First-principles data

## Cu2Sr4O7 (space group Cmmm)
r2SCAN+rVV10 results
E_f: -2.12 eV/atom

## Pt5Fe4 (space group I4/mmm)
r2SCAN+DMFT at 600 K with a fixed double counting results
relative change in resistivity for a tenfold reduction in the assumed scattering rate: 7 %
paramagnetic PF (DMFT, 600 K): 1.7 μW/(cm K²)
paramagnetic DMFT electronic thermal conductivity at 600 K: 18.5 W/m-K

## TaCuSi (space group Pnma)
r2SCAN, intrinsic part, bands filled at 300 K results
SHC for spin along the spin-current direction (r2SCAN): 197 ħ/e S/cm
intrinsic spin Hall conductivity calculated with r²SCAN: -1318 ħ/e S/cm

## Ni6TaHf (20-21) (space group P-6m2), ISPIN = 1
r2SCAN results
γ_surf: 2.56 J/m^2

## Y2BaO4 (space group Pnma)
r2SCAN, of the electrons alone, at long wavelengths results
optical anisotropy Δn: 0.029
refr. index: 2.001

## Cu2Nb3 (space group I4/mmm)
r2SCAN+rVV10 results
plasma frequency along the a axis: 5.28 eV
ωp (E ∥ b): 5.28 eV
intraband plasma frequency for c-axis polarisation: 4.36 eV
ħω_p (largest principal component): 5.28 eV

## RhLaF6 (space group R-3)
r2SCAN-L results
volume dependence of ¹⁹F nuclear shielding, Δσ/(ΔV/V): 0.89 ppm per %
largest ¹⁹F CSA span (Ω): 541 ppm

## HgMgCa (space group Pnma)
r2SCAN results
crystal density: 5.69 g/cc
decomposition energy ΔEd (compound minus competing phases): -29 meV/atom
E_coh: 1.87 eV/atom
D(EF): 0.59 per eV per atom

## Sr2Si5N8 (space group Cc), (110) surface
r2SCAN+rVV10 results
γ_surf: 1.85 J/m^2

## Be3CdSe4 (space group R3m)
HSE06 results
volume per atom: 19.7 Å³ per atom

## ZnNb3C (space group Cmcm)
r2SCAN results
r2SCAN square-wire resistivity ρ (w = 8 nm, T = 300 K, any SOC correction included): 40.4 uOhm cm
electron Drude lifetime τD at T = 300 K from r2SCAN, with spin–orbit correction if any: 6.9 fs
phonon-limited resistivity at 77 K from the Ziman formula (r2SCAN, including any spin-orbit correction): 9.53 uOhm cm
plasma frequency ωp (r²SCAN, with any spin-orbit correction): 3.34 eV
temperature coefficient of the phonon-limited resistivity at 300 K (r2SCAN, with any spin-orbit correction): 0.372 % per K
ratio of the resistivity along the least conductive direction to that along the most conductive: 3.40

## GePo2O6 (space group P21/c)
Boltzmann equation in r2SCAN results
off-diagonal fraction κOD/κL at 300 K (BTE, r2SCAN): 5.61 %
κph anisotropy ratio (max/min, 300 K, r2SCAN-BTE): 2.55
r2SCAN BTE phonon thermal conductivity κph in the direction of poorest heat conduction at 300 K: 2.87 W/m-K
r2SCAN BTE mode-averaged phonon linewidth normalized by frequency at 300 K: 1.66 %
directionally averaged lattice contribution to the thermal conductivity at 300 K (DFT, r2SCAN): 4.53 W/m-K

## Ta2O5 (space group C2)
r2SCAN results
crystal density: 9.34 g/cc
decomposition energy ΔEd (compound minus competing phases): 413 meV/atom
E_coh: 6.98 eV/atom
experiment: Ta2O5 (phase not stated): density 8.2 g/cm³ (printed as specific gravity); Ta2O5 (rhombic): cohesive energy 7.1745 eV per atom (0 K)

## SbSe2 (space group C2/m)
r2SCAN's bands fitted to HSE06's (with spin-orbit coupling) results
E_CBM − E_VBM of the bands used (HSE06+SOC): 1.14 eV

## ZnLi2SiTe4 (space group I-4)
G0W0@r2SCAN results
onset energy of fast electron-initiated impact ionization (G0W0): 6.07 eV
computed G₀W₀ bandgap Eg entering the impact ionisation rates: 2.87 eV
electron lifetime τ(Ec + 15 eV) from G_0W_0: 0.56 fs

## cubic TiSrO3 (space group Pm-3m)
DD-RSH-CAM with spin-orbit coupling results
computed energy gap: 4.25 eV
experiment: band gap 3.25 eV (cubic perovskite)